Simulation summary

TiMo3S6Te2 (P3m1) by BEEF-vdW => cell volume per atom 21.2 Å³ per atom
Na2MnSnSe4 (I-4), uniaxial [001] strain of -1.2% by PBEsol+DMFT => largest long-lived d-shell local moment in the paramagnetic state 4.739 Bohr magnetons, max. d-shell μ_inst 4.766 Bohr magnetons
Sc3In2N5 (Immm) by r2SCAN+SOC => orientationally averaged effective hole mass (harmonic average) 0.553 m0
SrMnAgP (P4/nmm) by hybrid DFT (HSE06) (remark: doubtful) => cell volume per atom 23.3 Å³ per atom
C4H4I2 (P-1) by r2SCAN+D4 => effective mass of electrons 1.79 m0
NaLiGeTeO6 (R3) by DFT (r2SCAN) => median energy of optical transitions 10.59 eV
Sn5S3Te2 (Immm) by DFT-LDA => cell volume per atom 26.0 Å³ per atom
Hf2CrMn3 (R-3m), ε_biax = +2.4% in the (10-10) plane by DFT (PBEsol) => lattice constant c 11.97 Å, volumetric mass density 11.21 g cm⁻³, mean nearest-neighbour distance 2.570 Å, minimum first-shell distance around Cr 2.437 Å, longest Cr–neighbour distance in the first coordination sphere 2.466 Å, relative change in the (10-10) interplanar spacing -2.655 %
scheelite ErAsO4, in the unit cell of GdAsO4 by DFT (PBEsol) => calculated band-gap energy 0.54 eV
Cr3Rh13 (Amm2), under 16 GPa pressure by SevenNet-l3i5 (machine-learned potential) => cell volume per atom 13.1 Å³ per atom
NbRu3O8 (C2/m) by WC => DOS within ~0.4 eV of E_F 0.691 states/eV per atom
TaSbRh6 (P4/mmm) by BLYP => DOS within ~0.2 eV of E_F 0.620 states/eV per atom
IrNi5 (P-62m), at 4 GPa by AM05 => total magnetic moment per atom 0.63 Bohr magnetons per atom
PtNi3S6 (R-3), R-3 order with 50% unlike pairs by HSE03 => calculated band-gap energy 0.00 eV
PdSn4 (Ccce), uniaxial [100] strain of +2% by MS1 (remark: doubtful) => DOS within ~0.2 eV of E_F 0.388 states/eV per atom
LiMgFeO3 (Imm2) by DFT (r2SCAN) => length of lattice vector a 2.955 Å, b-axis length 4.076 Å, lattice constant c 8.922 Å, volumetric mass density 4.176 g cm⁻³, mean nearest-neighbour distance 2.035 Å, minimum first-shell distance around O 2.023 Å
Bi2SbGaS6 (R3m), under 6 GPa pressure by rVV10 => cell volume per atom 22.0 Å³ per atom
Ta3W2Co (Cmmm) by EAM (force field) (remark: without LO-TO splitting) => highest Γ-point phonon frequency 210 cm^-1
MAX-phase Mo2GaC by PET-OMAD-S (machine-learned potential) => cell volume per atom 13.0 Å³ per atom
PbBi2O4 (C2/m) by r2SCAN+rVV10 (remark: doubtful: it relaxed to a cell whose proportions differ from the given one's by over 8%) => cell volume per atom 17.2 Å³ per atom
LaCu3Al2 (P6/mmm), on the lattice of LaAg3Al2 by r2SCAN+rVV10 => DOS within ~0.2 eV of E_F 0.519 states/eV per atom
La2Cu2S5 (P42/m) by DFT (PBEsol) => length of lattice vector a 7.683 Å, lattice constant c 6.494 Å, volumetric mass density 4.897 g cm⁻³, mean nearest-neighbour distance 2.473 Å
EuCu (P63/mmc) by DFT (PBEsol) => cell volume per atom 25.9 Å³ per atom
Ba2CuInO3S (P4/nmm) by hybrid DFT (HSE06) => threshold energy for strong absorption (10 per micrometer) 3.645 eV, R(589 nm) 16.47 %, refractive index at a wavelength of 589 nm 2.361, extinction coefficient at 589 nm 0.099, refractive index at a wavelength of 193 nm 2.471, extinction coefficient at 193 nm 0.782